Formula	System	Functional	Remark	Result
a free-standing (110) film of 8 cation layers cut from cubic (Fm-3m) ZrO2	with 3 H2O taken up on each face per 36 Å² cell	LDA on r²SCAN+rVV10 geometries	not checked against measurements; the film left that phase as it relaxed, and what it became depends on the search	excess energy per surface area (mean of both faces, relative to the crystal and free H2O at 0 K) -0.637 J/m²; energy relative to the bulk monoclinic (P21/c) phase and free H2O at 0 K -86.4 meV per cation
a free-standing (101) film of 8 cation layers cut from polar orthorhombic (Pca21) Hf0.5Zr0.5O2	polar axis c, Hf and Zr in alternate planes, with 3 × (O replaced by NH) on each face per 37 Å² cell	PBEsol on r²SCAN+rVV10 geometries	not checked against measurements; includes the effect of the field from its faces' net charge; it may have no barrier to the lower form; only metastable	excess energy per surface area (mean of both faces, relative to the crystal and free NH3 and H2O at 0 K) 3.211 J/m²; energy relative to the bulk monoclinic (P21/c) phase and free NH3 and H2O at 0 K 977.2 meV per cation; energy change from the bare film (per O replaced by NH, taking up NH3 and giving off H2O, negative if favorable) 1.056 eV
freestanding nanosheet of polar Pmn2_1-phase HfO2 with (011) faces and 5 cation layers	indexed on a 3.4 × 5.1 × 3.8 Å cell, 1×2 cell, with 1 × (O²⁻ added on the positive face and O²⁻ taken off on the negative face) per 87 Å² cell	r²SCAN on r²SCAN+rVV10 geometries	not checked against measurements; includes the effect of the field from its faces' net charge; it may have no barrier to the lower form; only metastable	excess energy per surface area (mean of both faces, relative to the crystal) 1.323 J/m²; energy relative to the bulk monoclinic (P21/c) phase 483.8 meV per cation